Simulation summary

HSE06 hybrid DFT predicts that a (001) slab of monoclinic Rh2SrAs2 (P21/c) (12.6 Å thick film) has a work function Φ of 4.2 eV.
r2SCAN meta-GGA gives Zr6SnBi2 (P-62m) a ΔHf of -0.5 eV per atom.
r2SCAN0 gives hexagonal CuLa3SiS7 (P63) a theoretical widest band gap in the vicinity of the Fermi level of 3.554 eV and a theoretical highest occupied to lowest unoccupied eigenvalue gap of 3.554 eV.
PET-OMat-S+D3(BJ) (machine-learned potential) gives monoclinic YClBr2 (C2/m) (remark: without LO-TO splitting) a highest-frequency Γ mode without LO–TO splitting of 256 cm^-1.
rev-vdW-DF2 gives Ti6Ga2C (Fm-3m) a DOS near EF (about ±0.4 eV) of 1.087 states/eV per atom, a spin polarization near the Fermi level of -2.22 % and a largest atomic spin magnetic moment of 0.255 μ_B.
PET-MAD-S 1.6 (machine-learned potential) predicts that neutral V_{B} (site 2 of 5) in monoclinic InB5P3As3 (Cm) (36-atom host supercell, chemical potentials taken from the elemental phases) has a formation enthalpy of 0.9 eV.
HISS+SOC predicts that a (100) slab of monoclinic GaInTe3 (C2) (19.1 Å thick film) (remark: doubtful: the cell's symmetry or starting geometry may have kept it from a lower structure) has an electron affinity of 4.5 eV.
optB88-vdW predicts that neutral Te_{Ga} in rhombohedral GaAgTe2 (R3m) (28-atom host supercell, chemical potentials taken from the elemental phases) (remark: doubtful: it includes the strain energy of another functional's geometry) has a formation enthalpy of 1.2 eV.
r2SCAN meta-GGA gives a (100) slab of monoclinic BiTl5Te4 (C2/m) (9.6 Å thick film) an E_vac − E_VBM of 3.9 eV.
HISS+SOC gives a 2D sheet of monoclinic IrPS3Se (C2/m) (2-layer slab) a theoretical bandgap energy of 3.1 eV.
PET-MAD-S 1.6 (machine-learned potential) predicts that neutral Rh_{Al} in orthorhombic Al2PtRh (Cmmm) (32-atom host supercell, chemical potentials taken from the elemental phases) has a formation enthalpy of 1.5 eV.
HSE06 hybrid DFT gives monoclinic Rh3Co3Mo2 (Pm) a DOS near EF (about ±0.4 eV) of 0.419 states/eV per atom, a spin polarization near the Fermi level of 9.95 % and a largest atomic spin magnetic moment of 1.907 μ_B.
r2SCAN meta-GGA gives the (11-20) surface of Co5Cu2 (R-3m) (4.9 Å film) a surface formation energy of 2.4 J m⁻².
DFT-LDA gives a (110) film of Au2Al (about 8 Å thick, with Mg for the outermost Al) (remark: doubtful) a DOS near EF (about ±0.2 eV) of 0.297 states/eV per atom.
DFT (PBEsol) gives Li_{Co} in cubic AlFeCo2 (Fm-3m) (12.5% Li-doped) a DOS near EF (about ±0.4 eV) of 0.514 states/eV per atom, a spin polarization near the Fermi level of -15.67 %, a total spin moment ms of the cell of 17.87 μ_B and a largest atomic spin magnetic moment of 2.640 μ_B.
HSEsol gives a 2D sheet of rhombohedral InSbGeTe4 (R3m) (1 monolayer) (remark: doubtful) an E_vac − E_VBM of 5.6 eV.